HSE06+D3(BJ)//r2SCAN+rVV10 predicts that a 6-atom Zn cluster on Si(111), with one H on each top Si atom (lowest form found, unreacted with the surface) (remark: the same calculation in r2SCAN+rVV10 missed its lab check; a larger cell may hold a lower, longer shape; rests on an intact structure that is metastable against reacting with the surface) has an Eb = [n E_adatom/slab − E_cluster/slab − (n − 1) E_slab]/n of 0.16 eV, an E_bind per atom, free-atom reference (positive = stable) of 0.41 eV and an energy to split into supported clusters of 4 and 2 atoms of 0.40 eV.
DFT (PBEsol) gives a 4-atom Mo cluster on TiN(111) capped by 1 ML NH occupying the N sites of the following layer (lowest form found, unreacted with the surface) (remark: the same calculation in r2SCAN+rVV10 missed its lab check; rests on an intact structure that is metastable against reacting with the surface; an idealized termination) an Eb = [n E_adatom/slab − E_cluster/slab − (n − 1) E_slab]/n of 0.77 eV, an energy to remove one atom from the cluster as an isolated adatom of 2.04 eV, a formation energy per atom relative to the bulk metal of 2.19 eV, an E_bind per atom, free-atom reference (positive = stable) of 4.93 eV and an energy to split into supported clusters of 2 and 2 atoms of 2.61 eV.